First-principles data

Compound & Space group & Functional & Calculated least direct gap [eV] & Calculated band gap with spin-orbit coupling [eV] & Density [g/cm³] & Energy above competing phases [meV/atom] \\
\hline
CdHg₂S₄Zn & I4̄2m & HSEsol & 1.32 & 1.31 & 6.29 & 7 \\